Within DFT-r2SCAN, an O atom (bonded to 3 In and 1 Zn; 3.48 Å from the defect) at an O vacancy holding one H (charge -1; as H on metal; the missing O was bonded to 2 In and 1 Zn; nearest metals In at 1.9 Å, Zn at 2.2 Å, In at 2.2 Å, Ga at 3.3 Å and Ga at 3.6 Å) in InGaZnO$_4$ in the amorphous phase (remark: not checked against measurements; a learned potential made the glass; it may ionize in a larger cell; metals trap two of the electrons, and in HSE06 such forms are almost never as stable as charge +1; includes a lasting rearrangement of the glass; without the cell's charged background, about 0.2 eV higher per unit of positive charge; with the core hole its sign may differ) is found to have an initial-state O 1s binding energy relative to the average for oxygen in the defect-free film of 0.05 eV and an O 1s binding energy shift without final-state effects, relative to the same atom in the absence of the defect of -0.35 eV.